DFT results

r²SCAN+D3(BJ) run on ordered VS0.25Se0.25Te1.5, 2D form finished: net moment = 0.34 μB/atom
LAK run on MnW2Si in Fm-3m, cubic (remark: not the ground state) finished: net moment = 0.23 μB/atom
TPSS run on WVS2Se2 in P3m1, trigonal, on the lattice of WMoS2Se2 finished: net moment = 0.14 μB/atom
PBE+U run on NaMn2BiO4 in P4/nmm, tetragonal finished: net moment = 0.00 μB/atom
SCAN run on Fe5Mn3 in Im-3m finished: net moment = 1.87 μB/atom
DFT (LDA) run on CrVS4 in P-6m2, hexagonal, +1.5% biaxial strain in the (0001) plane, other dimensions held finished: net moment = 0.00 μB/atom
vdW-DF-cx run on Co3NiB2 in Fmm2, +1.5% uniaxial strain along [010], other dimensions held finished: net moment = 0.41 μB/atom
DFT (PBE) run on FeCr2S2Se2 in C2/m, monoclinic, -1.6% biaxial strain in the (001) plane finished: net moment = 0.30 μB/atom
DFT (LDA) run on corundum V2O3 in R-3c finished: net moment = 0.42 μB/atom
DFT (PBEsol) run on beta-Co finished: net moment = 1.60 μB/atom; vs observed: saturation moment per atom = 1.751 μB (β)
DFT (PBEsol) run on Fe2CoNi in P4/mmm, tetragonal finished: net moment = 1.92 μB/atom
SCAN run on Mn6AuZnN2 in P4/mmm, tetragonal finished: net moment = 1.86 μB/atom